Calculated properties

Calculations on O2 on Si-terminated Mo5Si3(110) with optB88-vdW//rev-vdW-DF2 (remark: the same calculation in rev-vdW-DF2 missed its lab check on binding energies; some starts fell apart, so it may be short-lived) yield a harmonic-oscillator adsorption free energy at 10 Pa, 200 °C of -1.65 eV, a harmonic-oscillator adsorption free energy at 10 Pa, 300 °C of -1.41 eV and a harmonic-oscillator adsorption free energy at 10 Pa, 400 °C of -1.16 eV. With rev-vdW-DF2, we obtain for AlH2Cl on the Al/Co-terminated (110) surface of CoAl (remark: this method missed its lab check on binding energies) a harmonic-oscillator adsorption free energy at 10 Pa, 200 °C of -2.34 eV, a harmonic-oscillator adsorption free energy at 10 Pa, 300 °C of -2.11 eV and a harmonic-oscillator adsorption free energy at 10 Pa, 400 °C of -1.87 eV. Calculations on cyclo[C(CH2CH3)(SiCl3)CHCHCHCH]* on Ni/Si-terminated NiSi(111) with optB88-vdW//rev-vdW-DF2 (remark: the same calculation in rev-vdW-DF2 missed its lab check on binding energies) yield a harmonic-oscillator adsorption free energy at 10 Pa, 200 °C of -0.18 eV, a harmonic-oscillator adsorption free energy at 10 Pa, 300 °C of 0.15 eV and a harmonic-oscillator adsorption free energy at 10 Pa, 400 °C of 0.48 eV. With rev-vdW-DF2, we obtain for the Mo2N(001) slab (β phase, Mo/N termination) with HCHO adsorbed (remark: this method missed its lab check on binding energies) a harmonic-oscillator adsorption free energy at 10 Pa, 200 °C of -1.03 eV, a harmonic-oscillator adsorption free energy at 10 Pa, 300 °C of -0.77 eV and a harmonic-oscillator adsorption free energy at 10 Pa, 400 °C of -0.51 eV.